Task: estimate the r2SCAN ΔSCF on r2SCAN+rVV10 geometries result for a surface Hf atom (bonded to 4 F and 4 O; 2.2 Å below the adsorbate-free surface's top heavy atom) beside intact adsorbed Mo(CO)6 on fluorinated monoclinic HfO2(-111) surface (18.3 F/nm²) (coverage 0.76 per nm²) (remark: its lab check passed, but had no case like this; the surface is metastable, as it has a lower form; a bond of the surface opens; less sure for a transition metal in a compound).
Answer: initial-state part of the Hf 4f7/2 shift (relative to the substrate's own line) 0.65 eV

Task: estimate the r2SCAN ΔSCF on r2SCAN+rVV10 geometries result for a Hf atom (bonded to 3 N and 5 C) of intact adsorbed HfCp(NMe2)3 on clean (110)-oriented NiAl surface (coverage 1.08 per nm²) (remark: not checked against measurements; less sure for a transition metal in a compound).
Answer: initial-state part of the Hf 4f7/2 shift (relative to Hf bonded to 3 N and 5 C in gaseous HfCp(NMe2)3, after adding the adsorbate-free surface's work function) 2.25 eV